First-principles data

Mg4AgAu2 [R-3m] was studied in r²SCAN, where its Drude plasma energy ħΩ_p equals 5.99 eV, its Fermi-surface rms average of v$_F$ equals 9.70 ×10⁵ m/s, its product of electrical resistivity ρ and carrier mean free path λ equals 14.2 ×10⁻¹⁶ Ω m², its lowest Drude plasma frequency equals 4.82 eV, its highest plasma frequency ω$_p$ in any direction equals 6.50 eV and its ρλ product along the best axis equals 12.3 ×10⁻¹⁶ Ω m².
Within r²SCAN, orthorhombic Eu$_2$SiN$_3$ [Cmce, No. 64] is found to have a calculated band gap of 0.00 eV.
Within r²SCAN, SrNbF6 [C2] is found to have an electric field gradient V$_{zz}$ at Sr of 5.40 ×10²¹ V/m², an asymmetry parameter of the electric field gradient at Sr of 0.31, an abs(C$_Q$) for Sr of 39.8 MHz, a highest pure quadrupole resonance frequency of strontium of 6.58 MHz, an electric field gradient V$_{zz}$ at Nb of -10.9 ×10²¹ V/m² and an asymmetry parameter of the electric field gradient at Nb of 0.22.
Within r²SCAN, Pb6Sb6S17 [P21212] is found to have a CBM effective mass of 0.49 m_0.